First-principles data

When rhombohedral VTe₂ (vanadium ditelluride) (R3m) (at 0.5 GPa) is calculated with r2SCAN+D3(BJ), the density of electronic states g(E) within roughly 0.2 eV on either side of the Fermi level is 0.253 states/eV per atom, the mean magnitude of the group velocity on the Fermi surface is 2.006 10⁵ m/s, the electron spin polarization in an energy window around E_F is 67.65 % and the highest spin magnetic moment among all atomic sites is 1.249 Bohr magnetons.
When monoclinic Cr1 Pd4 Ti1 (C2/m) is calculated with HLE17 (remark: not the ground state; doubtful), the density of electronic states g(E) within roughly 0.2 eV on either side of the Fermi level is 0.563 states/eV per atom, the electron spin polarization in an energy window around E_F is -37.97 % and the highest spin magnetic moment among all atomic sites is 3.963 Bohr magnetons.
We ran r²SCAN on Mo5Ni (C2/m) and found that its density of electronic states g(E) within roughly 0.2 eV on either side of the Fermi level is 0.792 states/eV per atom.
We ran LDA on a 2D form of Nb1 Sn1 Te4 and found that its density of electronic states g(E) within roughly 0.2 eV on either side of the Fermi level is 0.663 states/eV per atom.
When monoclinic ordered MgGeSe₁.₅Te₁.₅ (Cm) (-2% biaxial strain in the (001) plane) is calculated with rev-vdW-DF2, the density of electronic states g(E) within roughly 0.2 eV on either side of the Fermi level is 0.176 states/eV per atom, the energy relative to the unstrained structure is 3.776 meV atom⁻¹ and the average in-plane stress (σ_xx + σ_yy)/2 (tensile > 0) is -1.118 GPa.
When tetragonal Ca1 Co1 P2 Rh1 (I4̄m2) is calculated with N12, the density of electronic states g(E) within roughly 0.2 eV on either side of the Fermi level is 0.635 states/eV per atom, the electron spin polarization in an energy window around E_F is 11.01 % and the highest spin magnetic moment among all atomic sites is 0.456 Bohr magnetons.
When orthorhombic Cr2 N4 Ta1 Ti1 (Pmm2) (at 4.5 GPa) is calculated with WC, the density of electronic states g(E) within roughly 0.2 eV on either side of the Fermi level is 0.405 states/eV per atom, the electron spin polarization in an energy window around E_F is -13.01 % and the highest spin magnetic moment among all atomic sites is 1.908 Bohr magnetons.
We ran WC on monoclinic Au1 In1 (P2₁/m) and found that its density of electronic states g(E) within roughly 0.2 eV on either side of the Fermi level is 0.286 states/eV per atom and its mean magnitude of the group velocity on the Fermi surface is 11.14 10⁵ m/s.
We ran LDA on cubic USi₃ (uranium trisilicide) (Pm3̄m) and found that its density of electronic states g(E) within roughly 0.2 eV on either side of the Fermi level is 0.793 states/eV per atom and its mean magnitude of the group velocity on the Fermi surface is 4.259 10⁵ m/s.
When tetragonal Co1 Rh4 (I4/m) (on the lattice of IrRh4) is calculated with HSE06, the density of electronic states g(E) within roughly 0.2 eV on either side of the Fermi level is 0.702 states/eV per atom, the electron spin polarization in an energy window around E_F is 4.19 % and the highest spin magnetic moment among all atomic sites is 2.537 Bohr magnetons.
We ran rev-vdW-DF2 on hexagonal Al3 Au1 Ge2 In3 (P6̄2m) (-1.2% biaxial strain in the (10-10) plane) (remark: doubtful) and found that its density of electronic states g(E) within roughly 0.2 eV on either side of the Fermi level is 0.361 states/eV per atom.
We ran PBEsol+SOC on orthorhombic Nb1 Si4 Ti2 V1 (Pmmm) (-4.5% biaxial strain in the (010) plane) and found that its density of electronic states g(E) within roughly 0.2 eV on either side of the Fermi level is 0.452 states/eV per atom.
We ran WC on tetragonal Al2 Mg1 Te4 (I422) (at 4 GPa) and found that its density of electronic states g(E) within roughly 0.2 eV on either side of the Fermi level is 0.073 states/eV per atom.
When tetragonal EuSi₂ (europium disilicide) (I4₁/amd) is calculated with PBEsol+U, the density of electronic states g(E) within roughly 0.2 eV on either side of the Fermi level is 0.299 states/eV per atom, the electron spin polarization in an energy window around E_F is 6.07 % and the highest spin magnetic moment among all atomic sites is 6.666 Bohr magnetons.
We ran optB88-vdW on MoW6Al (R-3m) and found that its density of electronic states g(E) within roughly 0.2 eV on either side of the Fermi level is 0.580 states/eV per atom.
When Ta5Cr2 (R-3m) (on the lattice of Ta5Mo2) is calculated with rSCAN, the density of electronic states g(E) within roughly 0.2 eV on either side of the Fermi level is 1.073 states/eV per atom.